ωB97M-V/C-PCM//B3LYP-D4 gives the aqueous cleavage of the Si-N bond of Si(NH2)3-NH2 (a cluster model of silicon nitride) by HF2⁻ (3 further explicit waters, etchant at 1 mol/L, associative path) (remark: this method missed its lab check) a ΔG(separated reactants → reactant complex) at 25 °C of 38.9 kJ/mol, a G_rel of the 1st TS (forming Si–F bond, 25 °C, zero at separated reactants) of 51.1 kJ/mol, a ΔG(INT1, adduct) at 25 °C relative to separated reactants of -8.5 kJ/mol, a Gibbs free energy change from the separated reactants to the second intermediate, an adduct, at 25 °C of -8.8 kJ/mol, a relative free energy of TS2 at 25 °C (Si-N cleavage, separated reactants taken as zero) of 15.6 kJ/mol and a product-complex free energy at 25 °C, referenced to the free reactants of -54.8 kJ/mol.

ωB97M-V/SMD//B3LYP-D4 gives the aqueous oxidation of the Si-Si bond of Si(AsH2)(SiH3)(OH)-SiH3 (a cluster model of silicon with arsenic) by HO2⁻ (multistep oxidation in 1 M etchant with 3 extra explicit solvent waters) (remark: this method missed its lab check) a ΔG(separated reactants → reactant complex) at 25 °C of -11.9 kJ/mol, a G_rel of the 1st TS (forming Si–O bond, 25 °C, zero at separated reactants) of 19.0 kJ/mol, a ΔG(separated reactants → intermediate adduct) at 25 °C of -7.0 kJ/mol, a free energy of the second transition state (Si–O bond forming, Si–Si and O–O bonds breaking, hydrogen transfer) with respect to the isolated reactants at 25 °C of 17.7 kJ/mol and a product-complex free energy at 25 °C, referenced to the free reactants of -538.2 kJ/mol.

LC-ωPBE-D3(BJ)/SMD//B3LYP-D4 gives the cleavage of the Si–C bond in SiF3-CH2SiH3 (model cluster for SiC or SiCO) by aqueous HF2⁻ (1 M etchant, 3 more waters treated explicitly, associative channel) (remark: this method missed its lab check) a ΔG(separated reactants → reactant complex) at 25 °C of 30.0 kJ/mol, a G_rel of the 1st TS (forming Si–F bond, 25 °C, zero at separated reactants) of 36.9 kJ/mol, a ΔG(INT1, adduct) at 25 °C relative to separated reactants of 6.5 kJ/mol, a Gibbs free energy of TS2 (Si–F bond formation with H transfer) relative to the separated reactants at 25 °C of 36.8 kJ/mol, a Gibbs free energy change from the separated reactants to the second intermediate, an adduct, at 25 °C of 29.7 kJ/mol and a Gibbs energy of the third transition state relative to the separated reactants (Si-C breaks and 3 H transfers, 25 °C) of 111.4 kJ/mol.

ωB97M-V/C-PCM//B3LYP-D4 predicts that the aqueous cleavage of the Si-O bond of Si(OSiH3)2(OH)-OH (a cluster model of SiO2) by F⁻ (3 further explicit waters, etchant at 1 mol/L, associative path) (remark: this method missed its lab check) has a ΔG(separated reactants → reactant complex) at 25 °C of 11.6 kJ/mol, a G_rel of the 1st TS (forming Si–F bond, 25 °C, zero at separated reactants) of 32.9 kJ/mol, a ΔG(separated reactants → intermediate adduct) at 25 °C of 18.9 kJ/mol, a ΔG‡ of TS2 (Si–O scission with 2 H transfers, 25 °C) measured from the separated reactants of 76.9 kJ/mol and a product-complex free energy at 25 °C, referenced to the free reactants of 23.3 kJ/mol.

ωB97M-V/SMD//B3LYP-D4 predicts that the aqueous oxidation of the Si-Si bond of Si(GeH3)(SiH3)(OH)-SiH3 (a cluster model of SiGe) by peracetic acid (multistep oxidation in 1 M etchant with 3 extra explicit solvent waters) (remark: this method missed its lab check) has a ΔG(separated reactants → reactant complex) at 25 °C of 23.0 kJ/mol, a Gibbs free energy of the first transition state (Si-O bond formation and 2 H transfers) relative to the separated reactants at 25 °C of 81.5 kJ/mol, a ΔG(INT1, adduct) at 25 °C relative to separated reactants of 75.5 kJ/mol, a ΔG‡(TS2, H transfer) measured from the separated reactants at 25 °C of 79.1 kJ/mol, a Gibbs free energy change from the separated reactants to the second intermediate, an adduct, at 25 °C of 73.6 kJ/mol and a Gibbs energy of the third transition state relative to the separated reactants (Si-O forms, Si-Si breaks, O-O breaks and 3 H transfers, 25 °C) of 92.4 kJ/mol.

ωB97M-V/SMD//B3LYP-D4 gives Si–O bond cleavage in Si(OSiH3)F2-OSiH3 (a cluster model of SiO2) by HF in aqueous solution (1 M etchant, 2 more waters treated explicitly, associative channel) (remark: this method missed its lab check) a ΔG(separated reactants → reactant complex) at 25 °C of 25.5 kJ/mol, a G_rel of the Si–F bond-forming, H-transfer transition state TS1 (25 °C, zero at separated reactants) of 40.4 kJ/mol, a ΔG(INT1, adduct) at 25 °C relative to separated reactants of 35.6 kJ/mol, a Gibbs free energy change from the separated reactants to the second intermediate, an adduct, at 25 °C of 33.6 kJ/mol and a product-complex free energy at 25 °C, referenced to the free reactants of 42.7 kJ/mol.

LC-ωPBE-D3(BJ)/SMD//B3LYP-D4 predicts that Si–Ge bond oxidation by peracetic acid in water (SiH2F–GeH3 cluster model of SiGe) (multistep oxidation in 1 M etchant with 3 extra explicit solvent waters) (remark: this method missed its lab check) has a ΔG(separated reactants → reactant complex) at 25 °C of 24.7 kJ/mol, a ΔG(separated reactants → intermediate adduct) at 25 °C of 38.2 kJ/mol, a Gibbs energy of the second transition state relative to the separated reactants (Si-O forms, Ge-O forms, Si-Ge breaks and O-O breaks, 25 °C) of 90.3 kJ/mol and a product-complex free energy at 25 °C, referenced to the free reactants of -443.8 kJ/mol.

LC-ωPBE-D3(BJ)/SMD//B3LYP-D4 gives the SiH3-GeH3 + H2O2 reaction in water (Si–Ge bond oxidation, cluster model of SiGe) (multistep oxidation in 1 M etchant with 3 extra explicit solvent waters) (remark: this method missed its lab check) a ΔG(separated reactants → reactant complex) at 25 °C of 30.1 kJ/mol, a ΔG(separated reactants → intermediate adduct) at 25 °C of 104.6 kJ/mol, a G(TS2) − G(separated reactants) at 25 °C (TS2: Ge–O formation, Si–Ge and O–O cleavage, H transfer) of 156.3 kJ/mol and a product-complex free energy at 25 °C, referenced to the free reactants of -398.9 kJ/mol.

ωB97M-V/C-PCM//B3LYP-D4 gives the wet-etch step in which OH⁻(aq) breaks the Ge-Ge bond of Ge(SiH3)2(OH)-GeH3 (cluster model of SiGe) (1 M etchant, 3 more waters treated explicitly, associative channel) (remark: this method missed its lab check) a ΔG(separated reactants → reactant complex) at 25 °C of 10.8 kJ/mol, a G_rel of the Ge–O bond-forming, H-transfer transition state TS1 (25 °C, zero at separated reactants) of 28.4 kJ/mol, a ΔG(INT1, adduct) at 25 °C relative to separated reactants of 29.3 kJ/mol, a free energy of the Ge–Ge cleavage transition state TS2 at 25 °C relative to the reactants at infinite separation of 82.3 kJ/mol, a Gibbs free energy of the second intermediate (bond cleaved, new group on the central atom) relative to the separated reactants at 25 °C of 45.8 kJ/mol and a Gibbs free energy of TS3 (H transfer) relative to the separated reactants at 25 °C of 72.9 kJ/mol.

PBE0-D3(BJ)/SMD//B3LYP-D4 gives the reaction of the F⁻ anion with Ge(OGeH3)(OH)2–OGeH3 (model compound for GeO2) that cleaves the Ge–O linkage in water (1 M etchant, 3 more waters treated explicitly, associative channel) (remark: this method missed its lab check) a ΔG(separated reactants → reactant complex) at 25 °C of 15.7 kJ/mol, a G_rel of the 1st TS (forming Ge–F bond, 25 °C, zero at separated reactants) of 36.3 kJ/mol, a ΔG(separated reactants → intermediate adduct) at 25 °C of 21.4 kJ/mol, a ΔG‡ of TS2 (Ge–O scission with 2 H transfers, 25 °C) measured from the separated reactants of 69.9 kJ/mol and a product-complex free energy at 25 °C, referenced to the free reactants of 25.4 kJ/mol.

LC-ωPBE-D3(BJ)/SMD//B3LYP-D4 gives Si–Ge bond cleavage in SiH(GeH3)F-GeH3 (a cluster model of SiGe) by HF in aqueous solution (1 M etchant, 3 more waters treated explicitly, associative channel) (remark: this method missed its lab check) a ΔG(separated reactants → reactant complex) at 25 °C of 28.5 kJ/mol, a G_rel of the Si–F bond-forming, H-transfer transition state TS1 (25 °C, zero at separated reactants) of 27.7 kJ/mol, a ΔG(INT1, adduct) at 25 °C relative to separated reactants of 24.8 kJ/mol, a relative free energy of TS2 at 25 °C (Si-Ge cleavage, separated reactants taken as zero) of 89.4 kJ/mol, a Gibbs free energy of the second intermediate (bond cleaved, new group on the central atom) relative to the separated reactants at 25 °C of 72.5 kJ/mol and a Gibbs free energy of TS3 (H transfer) relative to the separated reactants at 25 °C of 99.9 kJ/mol.

LC-ωPBE-D3(BJ)/SMD//B3LYP-D4 gives the aqueous cleavage of the B-O bond of [B(OH)F2-OSiH3]⁻ (a cluster model of borosilicate glass) by F⁻ (3 additional explicit water molecules, 1 M etchant, dissociative pathway) (remark: this method missed its lab check; continuum solvation is poor at so high a charge) a ΔG(separated reactants → reactant complex) at 25 °C of 46.7 kJ/mol, a ΔG(intermediate) vs. separated reactants (bond broken, site left vacant, 25 °C) of 138.6 kJ/mol and a product-complex free energy at 25 °C, referenced to the free reactants of 52.6 kJ/mol.